Ba7LaCo3FeMo4O24 (space group R3m, #160) by DFT (r2SCAN) -> mass density 6.69 g/cm3, formation energy ΔE_cp relative to the most competing phases 26 meV/atom, cohesive energy 5.75 eV atom⁻¹, DOS(E_F) 0.11 per eV per atom